crystal & space group & system & method & remark & result & lab value \\
\hline
In$_3$Al$_6$B$_2$C & #12 & - & PBEsol & - & Debye temperature from elastic constants 336.8 K & - \\
Hf3Au5 & P4/mmm & neutral Au vacancy (site 3 of 3), 32-atom cell, Au-rich & r2SCAN & - & energy of formation 1.50 eV & - \\
SrMoNiP$_2$ & #119 & - & r2SCAN & - & electronic density of states near the Fermi level (within about 0.4 eV) 0.469 states/eV per atom & - \\
GaAl$_2$N$_3$ & #9 & (010) slab, 4.7-Å-thick slab & SevenNet-0 (machine-learned potential) & - & specific surface energy 1.94 J/m^2 & - \\
ordered Hf$_{0.5}$Ti$_{0.5}$Se$_{1.5}$Te$_{0.5}$ & #11 & In$_\text{Ti}$, substituted fraction x = 1/4 & vdW-DF-cx & doubtful: it includes the strain energy of another functional's geometry & substitution energy E$_{sub}$ 2.55 eV & - \\
Co$_3$CuAl$_2$ & #99 & neutral V$_\text{Cu}$, supercell of 24 atoms & r2SCAN & - & electronic density of states near the Fermi level (within about 0.4 eV) 0.716 states/eV per atom; spin polarization near E$_F$ -51.41 %; net magnetic moment of the simulation cell (spin only) 16.03 Bohr magnetons; largest atomic spin magnetic moment 1.656 Bohr magnetons & - \\
Ba4Sn3GeO12 & P1 & - & PBEsol & - & volume 17.9 Å³ per atom & - \\
Pd$_2$Si (palladium silicide) & #129 & (100) slab, 9.3-Å-thick slab & r2SCAN+rVV10 & - & work function φ 4.73 eV & Pd2Si (P-62m): work function = 5.1 eV \\
Fe$_3$PtPd$_2$Ni$_2$ & #8 & neutral V$_\text{Ni}$, 32-atom supercell, referenced to the pure elements & mBEEF & doubtful: it includes the strain energy of another functional's geometry & energy of formation 1.60 eV & - \\
FeTa$_2$S$_6$ & #8 & - & r2SCAN+D3(BJ) & doubtful & harmonic average of the effective mass of holes over crystal directions 1.826 mₑ & - \\
chalcopyrite zinc tin arsenide & #122 & Pd$_\text{Zn}$, substituted fraction x = 1/8 & PBEsol & doubtful & substitution energy E$_{sub}$ 0.65 eV & - \\
LaFeSi$_3$ & #107 & (100) slab, 6.2-Å-thick slab & r2SCAN+rVV10 & doubtful: the cells may be in different spin or electronic states, so their differences needn't come from the stated change & work function φ 3.90 eV & - \\
PdAuSn & #107 & (110) slab, 12.5-Å-thick slab & PBEsol & - & electronic density of states near the Fermi level (within about 0.2 eV) 0.305 states/eV per atom & - \\
Al$_3$BP$_3$Sb & #38 & Te$_\text{Sb}$, substituted fraction x = 1/4 & r2SCAN & - & a 3.846 angstrom; b lattice parameter 7.636 angstrom; lattice parameter c 10.92 angstrom; mean dopant–neighbour distance over the 4 closest atoms 2.560 angstrom; volume change per atom 0.013 % & - \\
Na6H2ClF3 & Cm & - & HSE06 & - & alloy formation enthalpy from the P-3m1 parent compounds Na$_3$HF$_2$ and Na$_3$HCl$_2$ 38.88 meV atom⁻¹ & - \\
Heusler MgPd$_2$Sb & - & Sn$_\text{Sb}$, substituted fraction x = 1/8 & r2SCAN & - & a 6.484 angstrom; mean dopant–neighbour distance over the 8 closest atoms 2.787 angstrom; volume change per atom -0.239 % & - \\
Ga$_6$AlSb$_7$ & #146 & neutral V$_\text{Sb}$ (site 3 of 3), supercell of 28 atoms & HSE06 & doubtful & calculated largest energy gap near the Fermi level 0.737 eV; net magnetic moment of the simulation cell (spin only) 0.500 Bohr magnetons; largest atomic spin magnetic moment 0.049 Bohr magnetons & - \\
Ag$_6$SiSO$_8$ & #141 & Na$_\text{Ag}$ (5-fold site), substituted fraction x = 1/12 & AM05 & doubtful: it includes the strain energy of another functional's geometry & substitution energy E$_{sub}$ -2.65 eV & - \\
CoGaGe & - & thin film exposing the (110) face, thickness ≈ 10 Å, indices referred to the ordered cell, Ni substituted for the outermost Co & r2SCAN & - & work function φ 4.77 eV & - \\
scheelite-type BaMoO4 & I41/a & Na substituting for Ba, 1 in 4 & mBJ & - & net magnetic moment of the simulation cell (spin only) 1 Bohr magnetons; largest atomic spin magnetic moment 0.378 Bohr magnetons & - \\
Sr3Mg4Y & P4/mmm & neutral Sr interstitial, 32-atom cell & PBEsol & - & electronic density of states near the Fermi level (within about 0.4 eV) 0.895 states/eV per atom & - \\
In6GaP3As4 & R3m & Ge substituting for In (site 3 of 6), 5.56% Ge & HSEsol & - & calculated electronic gap between occupied and empty levels 0.000 eV & - \\
ordered Sr$_{0.5}$Ca$_{0.5}$Mg$_3$ & #123 & - & PBEsol & - & volume 26.5 Å³ per atom & - \\
BaNiGa$_2$ & #166 & (11-20) slab, 4.1-Å-thick slab & r2SCAN & - & average nearest-neighbor distance 2.649 angstrom; height difference between the highest and lowest nuclei in the film 2.683 angstrom; smallest interatomic separation 2.384 angstrom & - \\
L12 CrPt3 & Pm-3m & Rh substituting for Cr, 1 in 8 & r2SCAN & doubtful & electronic density of states near the Fermi level (within about 0.4 eV) 1.156 states/eV per atom; spin polarization near E$_F$ 40.87 %; net magnetic moment of the simulation cell (spin only) 18.4 Bohr magnetons; largest atomic spin magnetic moment 3.185 Bohr magnetons & - \\
ScAuGa & P63/mmc & - & mBEEF & - & calculated E$_g$ 0.00 eV & - \\
Sr$_2$Pd$_3$AuGa$_4$ & #115 & neutral Au$_\text{i}$, 30-atom supercell, referenced to the pure elements & PBEsol & - & energy of formation 0.76 eV & - \\
Cu3Au-type TiIr$_3$ & - & (111) slab, 6.6-Å-thick slab & LDA & - & work function φ 5.41 eV & - \\
PtAuAl$_4$ & #123 & Pb$_\text{Al}$, substituted fraction x = 1/16 & r2SCAN & - & electronic density of states near the Fermi level (within about 0.4 eV) 0.340 states/eV per atom & - \\
cubic antiperovskite K$_3$OBr & - & - & r2SCAN & - & calculated largest energy gap near the Fermi level 1.364 eV; calculated electronic gap between occupied and empty levels 1.364 eV & - \\
BaAgZn$_2$ & #166 & (11-20) slab, 9.0-Å-thick slab & optB88-vdW & doubtful: it includes the strain energy of another functional's geometry & specific surface energy 0.68 J/m^2 & - \\
A15 Cr$_3$Ir & - & - & HSEsol & - & electronic density of states near the Fermi level (within about 0.4 eV) 0.896 states/eV per atom & - \\